adsorbate-free rutile-type TiO2(110), ligand transfer O* + BF3 → O-BF2* + F*, which hands F to a top Ti atom (originally bonded to 5 O), simulation cell with a 1.15 nm² cross-section parallel to the surface; r2SCAN+rVV10 (remark: sensitive to the slab's thickness); equilibrium length of the newly formed F-Ti bond in the optimized product structure: 1.77 angstrom; equilibrium length of the newly formed B-O bond in the optimized product structure: 1.36 angstrom
amorphous In-Ga oxide (In:Ga = 1:1), O atom (bonded to 2 In and 1 Ga; 3.77 Å from the defect) at interstitial H (charge -1; as H on metal; nearest metals Ga at 1.5 Å, Ga at 1.7 Å, Ga at 2.9 Å, In at 3.0 Å and In at 3.3 Å); HSE06 on r2SCAN geometries (remark: such values missed their lab check; a learned potential made the glass; usually not the lowest form at this charge); ¹⁷O quadrupolar coupling constant C_Q: 6.78 MHz